DFT results

When Ag2SiF6 (space group C2/m) is calculated with r2SCAN, the electrons per atom (filled shells, Ag 4d) is 10, the band centre from the valence band top (filled shells, Ag 4d) is -0.41 eV, the electrons per atom (filled shells, Si 3p) is 0.6, the band centre from the valence band top (filled shells, Si 3p) is -6.11 eV, the electrons per atom (filled shells, F 2p) is 5.6 and the band centre from the valence band top (filled shells, F 2p) is -4.12 eV.